{"compound": "orthorhombic ordered Ta0.25Nb0.75W0.5Mo1.5", "space_group": "Immm, no. 71", "system": "at a pressure of 9 GPa", "method": "DFT-r2SCAN", "volume per atom [Å3/atom]": 16}
{"compound": "rhombohedral Nb3Ru4Al", "space_group": "R-3m, no. 166", "method": "DFT-r2SCAN", "formation energy [eV per atom]": -0.5}